FE ZrO2(001) (Pca2_1) between Si-terminated CoSi2(001) plates with no voltage across them, film thickness 8 cation planes, fluorite-structured CoSi2 strained in-plane to match the film, atomically sharp interfaces, single-domain state, P measured from cubic fluorite; PBEsol on r²SCAN+rVV10 geometries (remark: not checked against measurements); E_⊥ in the film (normal to the film plane, negative if opposing P): -0.1 MV/cm
shorted MFM capacitor with a Pca21 HfO2(001) ferroelectric layer and LaNiO3(001) electrodes (NiO2 termination), 8 cation planes thick, cubic perovskite LaNiO3 strained to fit the film, abrupt single-domain model, polarization counted from cubic fluorite; PBEsol on r²SCAN+rVV10 geometries (remark: not checked against measurements; the electrode is strained by up to 6.6%; an electrode reconstructed; a band edge is near the Fermi level in r2SCAN+rVV10, so carriers may spill into the film); E_⊥ in the film (normal to the film plane, negative if opposing P): -1.3 MV/cm
a shorted capacitor of wurtzite AlN (0001) between SrO-ended SrMoO3(001) electrodes, 8 cation planes thick, cubic perovskite SrMoO3 strained to fit the film, single domain; RPBE on r²SCAN+rVV10 geometries (remark: not checked against measurements; an electrode reconstructed; an interface reacted; sensitive to spin); E_⊥ in the film (normal to the film plane, negative if opposing P): -19.0 MV/cm
a shorted capacitor of wurtzite AlN (0001) between Ni(110) electrodes, 8 cation planes thick, fcc Ni strained to fit the film, abrupt single-domain model; PBEsol on r²SCAN+rVV10 geometries (remark: not checked against measurements); E_⊥ in the film (normal to the film plane, negative if opposing P): -3.0 MV/cm
t-BaTiO3(001) (space group P4mm) between Rh-terminated RhAl(001) electrodes in short circuit, 17 cation planes with BaO outermost, RhAl (structure type CsCl) strained to the film's in-plane cell, sharp-interface monodomain model; PBEsol on r²SCAN+rVV10 geometries (remark: not checked against measurements; the electrode is strained by up to 5.7%); E_⊥ in the film (normal to the film plane, negative if opposing P): 0.3 MV/cm
Pca2_1 Hf0.5Zr0.5O2(001) ferroelectric capacitor with W(001) electrodes under short-circuit boundary conditions, 8 cation layers thick, ordered alloy, bcc W strained to match the film, abrupt interfaces, single domain, polarization referenced to cubic fluorite; RPBE on r²SCAN+rVV10 geometries (remark: not checked against measurements; the electrode is strained by up to 5.2%); E_⊥ in the film (normal to the film plane, negative if opposing P): 1.1 MV/cm
short-circuited TiN(111)/Pca2_1-Hf0.5Zr0.5O2(001)/TiN(111) heterostructure with each electrode terminated by its Ti plane, 8 cation planes thick, ordered alloy, at -1% biaxial strain, rock-salt TiN strained to fit the film, abrupt single-domain model, polarization counted from cubic fluorite; r²SCAN+rVV10 (remark: not checked against measurements); E_⊥ in the film (normal to the film plane, negative if opposing P): -0.7 MV/cm
short-circuited IrO2(100)/Pca2_1-HfO2(001)/IrO2(100) heterostructure with each electrode terminated by its O plane, 8 cation planes thick, rutile IrO2 strained to fit the film, abrupt single-domain model, polarization counted from cubic fluorite; r²SCAN+rVV10 (remark: not checked against measurements; the electrode is strained by up to 5.1%; the film became distorted at an interface); E_⊥ in the film (normal to the film plane, negative if opposing P): -10.9 MV/cm
FE Hf0.5Zr0.5O2(111) (Pca2_1) between Si-terminated CoSi2(111) plates with no voltage across them, cation-ordered alloy, 6 cation planes thick, fluorite-structured CoSi2 coherently strained to the film, sharp interfaces, no domain walls, polarization with respect to cubic fluorite; RPBE on r²SCAN+rVV10 geometries (remark: not checked against measurements); E_⊥ in the film (normal to the film plane, negative if opposing P): 0.2 MV/cm
wurtzite-phase Al0.67Sc0.33N(0001) layer between two molybdenum (110) contacts held at the same potential, 8 cation planes thick, ordered alloy with zigzag chains of the rarer cation, bcc Mo strained to fit the film, abrupt single-domain model, with 2/3 N added for each outermost cation at its top interface, polarized toward the top interface; RPBE on r²SCAN+rVV10 geometries (remark: not checked against measurements); E_⊥ in the film (normal to the film plane, negative if opposing P): 3.1 MV/cm
a shorted capacitor of polar (Pca21) Hf0.5Zr0.5O2 (001) between Mo(110) electrodes, 8 cation planes thick, ordered alloy, bcc Mo strained to fit the film, abrupt single-domain model, polarization counted from cubic fluorite, with Ti in place of all the outermost cations at its top interface, polarized toward the top interface; TASK on r²SCAN+rVV10 geometries (remark: not checked against measurements); E_⊥ in the film (normal to the film plane, negative if opposing P): 1.8 MV/cm
wurtzite-phase Al0.67Sc0.33N(0001) layer between two aluminum (111) contacts held at the same potential, 8 cation planes thick, ordered alloy with zigzag chains of the rarer cation, fcc Al strained to fit the film, abrupt single-domain model, with 1/3 F added for each outermost cation at its top interface, polarized away from the top interface; LDA on r²SCAN+rVV10 geometries (remark: not checked against measurements; an electrode reconstructed); E_⊥ in the film (normal to the film plane, negative if opposing P): -3.6 MV/cm
short-circuited IrO2(100)/Pca2_1-Hf0.5Zr0.5O2(001)/IrO2(100) heterostructure with each electrode terminated by its O plane, 8 cation planes thick, ordered alloy, rutile IrO2 strained to fit the film, abrupt single-domain model, polarization counted from cubic fluorite; RPBE on r²SCAN+rVV10 geometries (remark: not checked against measurements; the film became distorted at an interface); E_⊥ in the film (normal to the film plane, negative if opposing P): -9.2 MV/cm
a shorted capacitor of tetragonal (P4mm) BaTiO3 (001) between RuO2-ended SrRuO3(001) electrodes, 17 cation planes thick, ending in BaO, cubic perovskite SrRuO3 strained to fit the film, abrupt single-domain model; LDA on r²SCAN+rVV10 geometries (remark: not checked against measurements; sensitive to spin; a band edge may be pinned at the Fermi level); E_⊥ in the film (normal to the film plane, negative if opposing P): -2.1 MV/cm
wurtzite-phase Al0.67Sc0.33N(0001) layer between two platinum (111) contacts held at the same potential, 8 cation planes thick, ordered alloy with zigzag chains of the rarer cation, at +2% biaxial strain, fcc Pt strained to fit the film, abrupt single-domain model; TASK on r²SCAN+rVV10 geometries (remark: not checked against measurements); E_⊥ in the film (normal to the film plane, negative if opposing P): 0.7 MV/cm
a shorted capacitor of wurtzite AlN (0001) between C-ended TiC(111) electrodes, 8 cation planes thick, rock-salt TiC strained to fit the film, abrupt single-domain model; r²SCAN+rVV10 (remark: not checked against measurements); E_⊥ in the film (normal to the film plane, negative if opposing P): 15.5 MV/cm
FE HfO2(111) (Pca2_1) between Si-terminated CoSi2(111) plates with no voltage across them, film thickness 6 cation planes, fluorite-structured CoSi2 strained in-plane to match the film, atomically sharp interfaces, single-domain state, P measured from cubic fluorite; r²SCAN+rVV10 (remark: not checked against measurements; the electrode is strained by up to 5.3%); E_⊥ in the film (normal to the film plane, negative if opposing P): 2.0 MV/cm
shorted metal-insulator-metal capacitor with NbN(110) electrodes and a wurtzite AlN(0001) dielectric, single-domain film of 8 cation layers, sharp interfaces, rocksalt NbN electrodes strained to the film lattice; RPBE on r²SCAN+rVV10 geometries (remark: not checked against measurements); E_⊥ in the film (normal to the film plane, negative if opposing P): -3.8 MV/cm
slab of hexagonal wurtzite AlN(0001) in contact on both sides with the (0001) surface of short-circuited hafnium electrodes, 8 cation planes thick, hcp Hf strained to fit the film, single domain; RPBE on r²SCAN+rVV10 geometries (remark: not checked against measurements; an interface reacted); E_⊥ in the film (normal to the film plane, negative if opposing P): 2.3 MV/cm
t-PbTiO3(001) (space group P4mm) between Ir-terminated IrAl(001) electrodes in short circuit, 17 cation planes with TiO2 outermost, IrAl (structure type CsCl) strained to the film's in-plane cell, sharp-interface monodomain model; TASK on r²SCAN+rVV10 geometries (remark: not checked against measurements; the electrode is strained by up to 8.3%; carriers spilled into the film in r2SCAN+rVV10, so barriers and fields reflect a pinned band edge, not the interface); E_⊥ in the film (normal to the film plane, negative if opposing P): -3.4 MV/cm
shorted FeCAP made of (111)-oriented Pca21 Hf0.5Zr0.5O2 and Ru(0001) electrodes, thickness: 6 cation planes, alloy: ordered, electrodes: hcp Ru strained to the film, model: abrupt single-domain, P reference: cubic fluorite; r²SCAN+rVV10 (remark: not checked against measurements); E_⊥ in the film (normal to the film plane, negative if opposing P): 1.4 MV/cm
short-circuited WN(0001)/Pca2_1-ZrO2(111)/WN(0001) heterostructure with each electrode terminated by its W plane, 6 cation layers thick, NiAs-type WN strained to match the film, abrupt interfaces, single domain, polarization referenced to cubic fluorite; TASK on r²SCAN+rVV10 geometries (remark: not checked against measurements); E_⊥ in the film (normal to the film plane, negative if opposing P): 4.5 MV/cm
wurtzite Ga0.67Sc0.33N(0001) sandwiched between short-circuited N-terminated MoN(0001) electrodes, t = 8 cation layers, ordered zigzag chains of minority cations, MoN (NiAs type) strained to film, monodomain, abrupt interfaces; LDA on r²SCAN+rVV10 geometries (remark: not checked against measurements; an electrode reconstructed); E_⊥ in the film (normal to the film plane, negative if opposing P): -1.2 MV/cm
shorted FeCAP made of (111)-oriented Pca21 HfO2 and Ru(0001) electrodes, monodomain layer 6 cation planes thick, abrupt junctions, hcp Ru strained to be commensurate with it, P taken as the difference from cubic fluorite; PBEsol on r²SCAN+rVV10 geometries (remark: not checked against measurements); E_⊥ in the film (normal to the film plane, negative if opposing P): 1.2 MV/cm